| Crystal | Symmetry | System | Theory | Remark | Result |
|---|---|---|---|---|---|
| gas-phase dissociative ionization e⁻ + MgCpCl → MgCl⁺ + Cp + 2 e⁻ | - | - | r2SCAN-D4//ωB97X-D3(BJ) | not checked against measurements | thermochemical threshold energy at 0 K 11.23 eV |
| β-Si3N4(0001) slab capped with 6.0 OH/nm² and 6.0 NH/nm² | - | etch step (*N)2(*NH)Si(OH) + H2O(g) + H2O(g) → (*N)(*NH)Si(OH)2 + *NH + H2O(g) (H2O breaking the Si-N back bond (to *N), with a second H2O as the proton's relay), computational cell spanning 1.50 nm² in the surface plane | transition-state theory on HSE06-D3(BJ)//r2SCAN+rVV10 with a CCSD(T) cluster correction | r2SCAN+rVV10 missed its lab check on barriers; the surface is metastable, as it has a lower form | log10 of the rate constant of crossing the barrier in s⁻¹ (from the adsorbed state, 25 °C) -26.2; log10 of the rate constant of crossing the barrier in s⁻¹ (from the adsorbed state, 250 °C) -10.1; log10 of the rate constant of crossing the barrier in s⁻¹ (from the adsorbed state, 600 °C) -1.6 |
| pre-reaction adduct of CoCl2 and HN(CH3)2 on the gas-phase protolysis path yielding Co(N(CH3)2)Cl + HCl | - | spin multiplicity 4 | PW6B95-D3(BJ)//ωB97X-D3(BJ) | not checked against measurements | enthalpy at 298 K relative to the separated reactants -128.4 kJ/mol |
| amorphous Ga-Zn mixed oxide with a molar Ga-to-Zn ratio of 5:1 | - | O atom (of a hydroxyl; neighbours Ga at 2.06 Å (which has 6 O), Zn at 2.07 Å (4 O), Ga at 2.25 Å (5 O); H at 0.971 Å; 0.97 Å from the defect) at interstitial H (charge +1; as a hydroxyl; nearest metals Ga at 2.3 Å, Zn at 2.3 Å, Ga at 2.6 Å, Ga at 2.7 Å and Ga at 2.8 Å) | HSE06 ΔSCF on r2SCAN geometries | a learned potential made the glass; includes a lasting rearrangement of the glass; without the cell's charged background, about 0.2 eV higher per unit of positive charge | core-level O 1s binding-energy shift (relative to its element's mean in the defect-free film) 1.13 eV |
| BaF2(111) | - | reaction Ba* + PMe3(g) → Ba(PMe3)* at a top Ba atom (originally bonded to 7 F), simulation cell with a 1.48 nm² cross-section parallel to the surface | r2SCAN+rVV10 | not checked against measurements | reaction energy of the ligand's uptake -0.58 eV |
| polar orthorhombic (Pca21) ZrO2 with Y on 9.38% of the cation sites and V on 9.38% of the cation sites | - | stress-free, one quasi-random Zr26Y3V3O64 cell, uniform polarization reversal with the polar and spacer layers swapping roles | LDA | not checked against measurements; the polar phase is strongly distorted | energy of the reversed state relative to the start, with the dopants left in place 13.1 meV per formula unit; spontaneous polarization (half the charge switched along c) 46.0 μC/cm² |
| monoclinic ZrO2 | P21/c | Ni on Zr's site, charge 0, spin 1, about C1 symmetry, nucleus: Zr with 7 O at 2.05 to 2.28 Å, 3.87 Å from the atom with the most spin | PBEsol on HSE06 geometries | hardly checked against measurements for such a metal; a lower, rearranged state exists; not a gapped ground state in this method; the isotropic part lacks core polarization | axial ⁹¹Zr hyperfine coupling b (A∥ = a + 2b) -0.18 MHz |
| Mg atom at the coherent Ir/Ru interface with Ir(111) ∥ Ru(0001) | - | solute coverage 1 atom per 0.77 nm², 1:1 coincidence cell, 0° rotation, Ru strained 0.5% and 0.5% | RPBE | the same calculation in r2SCAN missed its lab check; an idealized interface, with no sites tried inside the Ru; the conductor would break within itself first | Rice-Wang change in the work of separation per solute atom (negative if embrittling) (solute on the Ru fracture surface) 0.05 eV |
| fluorinated C-type In2O3(111) with 3.4 bridging F per nm² | - | recoil ejection of O from the surface, O recoil perpendicular to and away from the surface, site 0.63 Å below the outermost atom, 3 O–In surface bonds, cell area 1.78 nm², 0 K | HSE06 on r2SCAN geometries | not checked against measurements | frozen-atom removal energy (to take neutral O far away with every atom frozen) 6.05 eV |
| adlayer of cod on Al/Cu-terminated η2-CuAl(001) (axes b < c < a) | - | 1.48 nm² cell, cod: 1,5-cyclooctadiene | optB88-vdW//rev-vdW-DF2 | not checked against measurements; at best metastable in rev-vdW-DF2; a forced packing, past saturation | mean adsorption energy per adsorbate (negative if bound) (4.7 per nm²) 0.98 eV |
| amorphous Ga2O3 (a-Ga2O3) | - | Ga atom (bonded to 5 O; 2.42 Å from the defect) at an O vacancy holding two H (charge +2; as one H on metal and a hydroxyl; the missing O was bonded to 3 Ga; nearest metals Ga at 1.7 Å, Ga at 2.1 Å, Ga at 2.9 Å, Ga at 3.3 Å and Ga at 3.4 Å) | r2SCAN | not checked against measurements; a learned potential made the glass; without the cell's charged background, about 0.2 eV higher per unit of positive charge; with the core hole its sign may differ | initial-state Ga 1s binding-energy shift (relative to its element's mean in the defect-free film) -0.16 eV; initial-state Ga 1s binding-energy shift (relative to the same atom without the defect) 0.53 eV |
| macedonite (O3PbTi) | - | manganese at the titanium position | r2SCAN | - | distance from the Mn atom to its nearest neighbour, O (charge 0) 1.74 Å; displacement of the Mn atom from the lattice site (charge 0) 0.14 Å; distance from the Mn atom to its nearest neighbour, O (charge -2) 2.01 Å; displacement of the Mn atom from the lattice site (charge -2) 0.14 Å |
| bare RuO2(110) | - | ordered monolayer of the sulfonic acid C12H26O3S (R-SO3H → RSO3* + H*, R = dodecyl, H* on a surface anion) | optB88-vdW on rev-vdW-DF2 geometries | not checked against measurements; r2SCAN+rVV10's magnetism here may be an artefact; a small difference, which magnifies errors; at one density or more, not every molecule is bonded to the surface; at one density or more, protons moved, so the layer isn't quite the equation's product; at one density or more, without spin, though the layer may be magnetic | reaction energy per added molecule (on going from 3.40 to 5.10 per nm², negative if favourable) -2.3 eV |
| gaseous BeBr | - | name: beryllium monobromide | binary-encounter-Bethe (BEB) theory on G0W0 levels//ωB97X-D3(BJ) | not checked against measurements | electron-impact ionization rate coefficient (Maxwellian electrons, kT = 2 eV) 3.3e-16 m³/s; electron-impact ionization rate coefficient (Maxwellian electrons, kT = 3 eV) 2.3e-15 m³/s; electron-impact ionization rate coefficient (Maxwellian electrons, kT = 5 eV) 1.3e-14 m³/s; electron-impact ionization rate coefficient (Maxwellian electrons, kT = 10 eV) 5.8e-14 m³/s |
| wurtzite ZnO | P63mc | Ag on Zn's site next to N on O's site, charge +1, spin 1/2, about Cs symmetry, nucleus: O with 4 Zn at 1.93 to 2.03 Å, 4.8 Å from the atom with the most spin | DD-PBE0 on HSE06 geometries | this charge is never the stable one; the ground state is unsure | isotropic ¹⁷O hyperfine coupling a 10.9 MHz; axial ¹⁷O hyperfine coupling b (A∥ = a + 2b) 4.24 MHz; quadrupole coupling eQVzz/h of ¹⁷O -1.57 MHz; net spin on the atom (in its Voronoi cell) -0.026 electrons |
| Si2Ti | P6222, No. 180 | mode I cleavage on (01-12), C40 structure, cut between atomic planes 0.44 Å apart, with 1 Si per cell outermost on one side and 2 Si per cell on the other | r2SCAN | r2SCAN probably overstates the clean faces' magnetism | traction (at a rigid opening of 0.15 Å) 16.0 GPa; traction (at a rigid opening of 0.3 Å) 25.5 GPa; traction (at a rigid opening of 0.45 Å) 30.0 GPa; traction (at a rigid opening of 0.6 Å) 31.1 GPa; traction (at a rigid opening of 0.8 Å) 29.3 GPa; traction (at a rigid opening of 1.05 Å) 24.5 GPa |
| Co adatom on Ag(110) | - | - | transition-state theory on r2SCAN+rVV10 | this method missed its lab check on barriers; the adatom is metastable, as it's lower once it enters or rearranges the surface | rate per path of hopping in the second easiest direction (25 °C) 7.2e-11 s⁻¹; rate per path of hopping in the second easiest direction (100 °C) 2.6e-06 s⁻¹; rate per path of hopping in the second easiest direction (250 °C) 0.42 s⁻¹; rate per path of hopping in the second easiest direction (400 °C) 320 s⁻¹ |
| monoclinic HfO2 | - | defect pair of indium at the hafnium position and tantalum at the hafnium position, ground-state structure at each charge state q | r2SCAN | not checked against measurements | lowest principal value of the elastic dipole (positive if it expands the crystal) (charge 0) -1.8 eV; middle principal value of the elastic dipole (positive if it expands the crystal) (charge 0) -1.5 eV; highest principal value of the elastic dipole (positive if it expands the crystal) (charge 0) 1.0 eV |
| monoclinic (P21/c) Hf0.5Zr0.5O2 with La on 9.38% of the cation sites and V on 9.38% of the cation sites | - | stress-free, one quasi-random Hf13Zr13La3V3O64 cell | r2SCAN+rVV10 | - | monoclinic angle 97.4 degrees; volume per cation site 35.59 Å³ |
| amorphous In-Zn mixed oxide with a molar In-to-Zn ratio of 1:1 | - | Zn atom (bonded to 4 O; 3.28 Å from the defect) at an O vacancy with one H 4.1 Å away (charge -1; as H on metal; the missing O was bonded to 2 In and 2 Zn; the metals nearest to the vacant site are Zn at 1.6 Å, In at 1.8 Å, In at 2.5 Å, In at 3.1 Å and Zn at 3.3 Å) | HSE06 on r2SCAN geometries | such values missed their lab check; a learned potential made the glass; metals trap two of the electrons, and in HSE06 such forms are almost never as stable as charge +1 | quadrupole coupling C_Q of ⁶⁷Zn 31.8 MHz |
| clean Pt(111) | - | surface Pt atom (bonded to 9 Pt, and to O of the adsorbate; 0.1 Å above the adsorbate-free surface's top heavy atom; one of 3 alike) beside the adsorbed product of the step OH* → O* + H* (earlier: OH is adsorbed alone), surface coverage 0.94 nm⁻² | r2SCAN ΔSCF on r2SCAN+rVV10 geometries | the program warned about the relaxation's electronic state; the product may have lower forms | core-level Pt 4f7/2 binding energy (from the Fermi level, calibrated to one measured line) 71.26 eV; core-level Pt 4f7/2 binding-energy shift (relative to the substrate's own line) 0.20 eV; initial-state part of the Pt 4f7/2 shift (relative to the substrate's own line) 0.06 eV; final-state (screening) part of the Pt 4f7/2 shift (relative to the substrate's own line) 0.14 eV |
| pristine GaSb(110) | - | etch step HF(g) → F (on 1 Ga) + H (on 1 Sb) (HF splitting its H-F bond, starting over Ga and Sb), computational cell spanning 1.58 nm² in the surface plane | RPBE//r2SCAN+rVV10 | not checked against measurements | adsorption energy before reaction (negative if bound) -0.17 eV; reaction energy (from the separated reactants to the product) -0.13 eV |
| amorphous Ga-Zn mixed oxide with a molar Ga-to-Zn ratio of 1:5 | - | O atom (neighbours Zn at 1.88 Å (which has 3 O), Zn at 1.96 Å (4 O), Zn at 2.00 Å (4 O), Zn at 2.08 Å (4 O)), defect-free quenched configuration #4, spectral broadening 1 eV, measured ZnO peak used as the energy calibration standard | r2SCAN with a full core hole | not checked against measurements; a learned potential made the glass | peak cross-section of the O K-edge absorption (1st of 4 peaks) 0.90 Mb; peak cross-section of the O K-edge absorption (2nd of 4 peaks) 1.02 Mb; peak cross-section of the O K-edge absorption (3rd of 4 peaks) 0.52 Mb; peak cross-section of the O K-edge absorption (4th of 4 peaks) 0.40 Mb |
| iridium interstitial in amorphous Ta2O5 | - | charge state 0, averaged over the lowest-energy site in each cell | r2SCAN | not checked against measurements; a learned potential made the glass | solution energy (against bulk Ir) 3.45 eV; solution energy (against a free Ir atom) -3.65 eV |
| wurtzite-structure GaN containing 16.7 at.% zinc and 16.7 at.% silicon relative to total cations | - | film orientation (0001), biaxial strain +2%, one Ga32Zn8Si8N48 SQS, switching path: uniform, via layered hexagonal | r2SCAN+rVV10 | - | volume per cation site (at the transition state) 21.53 Å³; c/a ratio (at the transition state) 1.502; computed band gap (at the transition state) 1.83 eV |
| amorphous Ga-Zn mixed oxide with a molar Ga-to-Zn ratio of 2:1 | - | O atom (bonded to 2 Ga; 3.50 Å from the defect) at an O vacancy (charge 0; the missing O was bonded to 2 Ga and 1 Zn; nearest metals Ga at 1.2 Å, Ga at 1.5 Å, Zn at 2.7 Å, Ga at 3.5 Å and Zn at 3.6 Å) | r2SCAN | such values missed their lab check; a learned potential made the glass; includes a lasting rearrangement of the glass | quadrupole coupling C_Q of ¹⁷O -5.09 MHz; field-gradient asymmetry η 0.85 |
| amorphous In-Zn mixed oxide with a molar In-to-Zn ratio of 2:1 | - | O atom (bonded to 2 In and 1 Zn; 3.21 Å from the defect) at an O vacancy (charge +2; the missing O was bonded to 2 In and 1 Zn; nearest metals In at 2.4 Å, Zn at 2.6 Å, In at 2.8 Å, In at 3.0 Å and In at 3.1 Å) | r2SCAN | not checked against measurements; a learned potential made the glass; without the cell's charged background, about 0.2 eV higher per unit of positive charge; with the core hole its sign may differ | initial-state O 1s binding-energy shift (relative to its element's mean in the defect-free film) 0.08 eV; initial-state O 1s binding-energy shift (relative to the same atom without the defect) 0.16 eV |
| non-crystalline HfSiO4 | - | reaction Si-O + CH3OH → Si-OCH3 + H-O of one molecule with one Si-O bond, mean of representative bonds, n = 3 | r2SCAN+rVV10 | barely checked against measurements; a learned potential made the glass; probably about 0.2 eV too low, to judge by coupled cluster on molecules; the search is unsure in glasses with a metal; at some sites the attacked bond doesn't fully break; at some sites a higher saddle may lie on the way | transition-state energy (relative to the free gas and the empty glass) 1.77 eV |
| MoSi2 | I4/mmm, No. 139 | isolated 2.94 nm thick (110) slab, 13 atomic layers thick, top surface covered by an ordered oxygen overlayer at 5.6 atoms nm⁻², T = 300 K, current ∥ [1-1-1] | r2SCAN | not checked against measurements | ballistic conductance per width 7.43 G₀/nm; ballistic conductance per cross-sectional area 0.195 ×10¹⁵ S/m²; ratio to the bulk's ballistic conductance per area 1.45; ratio to the bulk's conductivity (at the same constant relaxation time) 0.965; ratio to the clean film's ballistic conductance (along the same crystal direction) 0.920 |
| amorphous In-Zn mixed oxide with a molar In-to-Zn ratio of 1:2 | - | In atom (bonded to 5 O; 2.42 Å from the defect) at an O vacancy with one H 3.9 Å away (charge -1; as H on metal; the missing O was bonded to 1 In and 3 Zn; the metals nearest to the vacant site are In at 1.7 Å, Zn at 1.8 Å, In at 2.4 Å, In at 2.5 Å and Zn at 3.2 Å) | r2SCAN | such values missed their lab check, which had only other elements; a learned potential made the glass; it may ionize in a larger cell; metals trap two of the electrons, and in HSE06 such forms are almost never as stable as charge +1; includes a lasting rearrangement of the glass; the sign means little, as η is near 1 | quadrupole coupling C_Q of ¹¹⁵In -138 MHz; field-gradient asymmetry η 0.92 |
| theta-Al2O3 | - | defect pair of hafnium at the aluminum position and magnesium at the aluminum position, charge -1, spin 1/2, on the Al site with 6 O at a mean 1.93 Å and the Al site with 6 O at a mean 1.93 Å, about C1 symmetry, nucleus: Al with 6 O at 1.80 to 1.98 Å, 3.06 Å from the atom with the most spin | r2SCAN on HSE06 geometries | - | quadrupole coupling eQVzz/h of ²⁷Al -4.52 MHz; net spin on the atom (in its Voronoi cell) 0.011 electrons |
| O4SiZr | I41/amd, No. 141 | defect pair of aluminum at the silicon position and nitrogen at the oxygen position, charge +3, spin 1/2, about C1 symmetry, nucleus: Zr with 8 O at 2.08 to 2.65 Å, 3.44 Å from the atom with the most spin | r2SCAN on HSE06 geometries | the isotropic part lacks core polarization; in a test radical the isotropic part was over 25% off the all-electron value | axial ⁹¹Zr hyperfine coupling b (A∥ = a + 2b) -1.85 MHz |